Simulation summary

CsH$_2$P (Amm2, #38) by r2SCAN => ε$_∞$ (isotropic average) 3.518, directionally averaged long-wavelength refractive index 1.876
titanium tin platinum selenide (TiSnPtSe$_6$) (P3m1, #156), +3.6% biaxial strain in (0001), no Poisson relaxation by r2SCAN+D3(BJ) (remark: doubtful: the gap is so narrow that the bands may be crossed or inverted) => computed VBM–CBM gap 0.04 eV
LiCdPO$_4$ (I$\bar{4}$, #82) by PBEsol => C13 52.53 GPa, C33 73.93 GPa, C44 26.50 GPa, polycrystalline Poisson's ratio ν (Hill average) 0.348, longitudinal sound velocity v$_l$ (polycrystalline) 4.790 km s⁻¹, polycrystalline shear wave velocity 2.314 km s⁻¹
intermetallic IrCo$_7$ (Fm$\bar{3}$m, #225) by HISS => wavenumber of the lowest-lying optical phonon at the Brillouin zone centre (negative if imaginary) 64.41 cm⁻¹
palladium indium antimonide (Pd$_6$InSb) (P$\bar{6}$m2, #187) by M06-SX => D(E) averaged from about 0.2 eV below to about 0.2 eV above E$_F$ 0.240 states/eV per atom
zirconium silicide (Zr$_3$Si) (I4/mmm, #139) by PBEsol => atomic volume 19.6 Å^3/atom
AlB$_2$N$_3$ (Cm, #8), -2% uniaxial strain parallel to [100] by r2SCAN+rVV10 => computed minimum direct energy gap 3.906 eV
intermetallic HfTiAu$_2$ (P4mm, #99) by PET-MAD-S 1.6 (machine-learned potential) => incompressibility 134 GPa
antiperovskite Co3MgC (Pm-3m) by HSEsol => computed VBM–CBM gap 0.00 eV
indium telluride (In$_2$Te) (Cmcm, #63) by BEEF-vdW => atomic volume 35.1 Å^3/atom
half-Heusler ZrRhBi by r2SCAN => wavenumber of the lowest-lying optical phonon at the Brillouin zone centre (negative if imaginary) 158.7 cm⁻¹, lattice thermal conductivity at 300 K, averaged over x, y and z 12.95 W/(m·K), lattice thermal conductivity (κ$_{xx}$ + κ$_{yy}$ + κ$_{zz}$)/3 at 300 K with one isotope per element 13.11 W/(m·K)
cesium chloride (CsCl$_3$) (R$\bar{3}$m, #166) by PBEsol => atomic volume 31.0 Å^3/atom
intermetallic Pt$_2$CdGa$_2$ (P$\bar{3}$m1, #164) by PBEsol => computed VBM–CBM gap 0.00 eV
Be4CdZn3Se8 (P3m1) by PBEsol => harmonic average of the effective mass of holes over crystal directions 0.519 m_0, arithmetic mean of the Voigt and Reuss shear moduli 33.15 GPa, Hill-averaged Young's modulus 85.47 GPa, C11 108.7 GPa, C12 45.22 GPa
Zr$_2$P$_2$O (C2/m, #12), (100) biaxial strain, ε = -1% by SG4 => atomic volume 17.7 Å^3/atom
intermetallic Mg$_3$TiRh$_4$ (R$\bar{3}$m, #166) by LDA => D(E) averaged from about 0.2 eV below to about 0.2 eV above E$_F$ 0.404 states/eV per atom